First-principles data

1. CsCl-type NiAl Σ3 (112)[1-10] symmetric tilt boundary with Mn replacing Al, boundary loaded with 4.98 solute atoms per nm²: r2SCAN shortest Mn-Ni distance 2.46 Å, shortest Mn-Al distance 2.55 Å, Bader charge of the Mn solute 0.42 e, expansion normal to the boundary, relative to the clean one 0.01 Å, magnetic moment of the Mn solute 3.60 μB